{"compound": "BaAl2GeO6", "space_group": "C2/c, no. 15", "method": "r2SCAN meta-GGA", "mh* along b [m_0]": 1.8, "hole effective mass mh* at 5° from [100] [m_0]": 3.1, "hole mass 5° off the ab-plane normal [m_0]": 3.1}
{"compound": "VO2(M1)", "method": "r²SCAN+U", "Curie transition temperature [K]": 82, "T_ord (mean field) [K]": 109, "Curie–Weiss temperature [K]": 109, "bandwidth of spin-wave excitations [meV]": 106, "spin-wave stiffness constant D [meV Å²]": 102, "exchange stiffness constant Aex [pJ/m]": 1.4, "experimental value": "Curie-Weiss temperature -720 K"}
{"compound": "BaSnO3", "space_group": "R-3, no. 148", "method": "r2SCAN meta-GGA", "valence-band separation Ev1 − Ev2 [eV]": 0.00}
{"compound": "Sc4AsSe2", "space_group": "Cmcm, no. 63", "method": "r2SCAN meta-GGA", "average interband dielectric loss factor ε″ over the 800–2500 nm band": 28}
{"compound": "SrAgAu10", "space_group": "Pmmm, no. 47", "method": "r2SCAN meta-GGA", "mean Bader charge on strontium atoms [e]": 1.52, "mean Bader charge on silver atoms [e]": 0.33, "mean Bader charge on gold atoms [e]": -0.19}
{"compound": "RhIr2Pt2", "space_group": "C2/m, no. 12", "method": "r2SCAN meta-GGA", "ωp [eV]": 6.51, "root-mean-square Fermi velocity [×10⁵ m/s]": 4.57, "ρλ [×10⁻¹⁶ Ω m²]": 5.82, "lowest free-carrier plasma energy [eV]": 6.35, "maximum plasma energy ħω_p [eV]": 6.73, "ρ0λ along the best axis [×10⁻¹⁶ Ω m²]": 5.58}
{"compound": "Li3Ho2ErSe6", "space_group": "C2/m", "method": "r2SCAN meta-GGA", "valence-band separation Ev1 − Ev2 [eV]": 0.00}
{"compound": "Ba2Mg2Bi3", "space_group": "C2/m, no. 12", "method": "r²SCAN+SOC", "r²SCAN bandgap including SOC [eV]": 0.08}
{"compound": "ordered ScPtIn1.5Al0.5", "space_group": "Cm, no. 8", "method": "r2SCAN meta-GGA", "ωp [eV]": 3.67, "root-mean-square Fermi velocity [×10⁵ m/s]": 5.14, "ρλ [×10⁻¹⁶ Ω m²]": 20.5, "lowest free-carrier plasma energy [eV]": 2.88, "maximum plasma energy ħω_p [eV]": 4.47, "ρ0λ along the best axis [×10⁻¹⁶ Ω m²]": 14.2}
{"compound": "Mg8InBi6", "space_group": "R-3", "method": "r²SCAN+rVV10", "elastic stiffness C15 [GPa]": 1.0}
{"compound": "Cs4Pu3O10", "space_group": "P-1, no. 2", "method": "r²SCAN+U", "mean Bader charge on cesium atoms [e]": 0.84, "mean Bader charge on plutonium atoms [e]": 2.58, "mean Bader charge on oxygen atoms [e]": -1.11}
{"compound": "Ba3VO5", "space_group": "I4/mcm", "method": "r²SCAN+U", "Curie–Weiss temperature [K]": -1.2}
{"compound": "MgTiMo(PO4)3", "space_group": "R3c, no. 161", "method": "r²SCAN+U", "electron density-of-states effective mass [m_0]": 23, "effective density of states in the conduction band at room temperature [cm^-3]": 2.8e+21, "energy of the next same-spin conduction band above the lowest conduction band [eV]": 0.00, "separation between Ec↑ and Ec↓ [eV]": 0.05, "hole mass [m_0]": 6.8, "mh* (DOS) [m_0]": 7.0}
{"compound": "YPtGa3", "space_group": "I4mm, no. 107", "method": "r2SCAN meta-GGA", "CIELAB lightness L*": 81, "redness (a*)": -1, "CIELAB b*": 5, "CIE 1976 a,b chroma": 6}
{"compound": "CaY2Ag2", "space_group": "P4/mbm, no. 127", "method": "r2SCAN meta-GGA", "volume per atom [Å³ per atom]": 26.9}
{"compound": "KLiMnSe2", "space_group": "I-4m2, no. 119", "method": "r2SCAN meta-GGA", "conduction-band effective mass [m_0]": 1.50}